Computed values

Crystal & Symmetry & Method & Result \\
\hline
Ti2Mn3Ru & P63/mmc & r2SCAN & energy of formation -0.23 eV per atom \\
Sc3ZrNi4 & R-3m & r2SCAN & resistivity times mean free path along worst axis 10.7 ×10⁻¹⁶ Ω m² \\
Mg$_3$Rh$_4$Al & P4/mmm & r2SCAN & mean Bader charge (Mg) 1.59 e; mean Bader charge (Rh) -1.69 e; mean Bader charge (Al) 2.00 e \\
NaLaTe$_2$O$_6$ & C2/c & r2SCAN & mean Bader basin volume (Na) 8.6 Å³; mean Bader basin volume (La) 18.6 Å³; mean Bader basin volume (Te) 18.0 Å³; mean Bader basin volume (O) 14.6 Å³ \\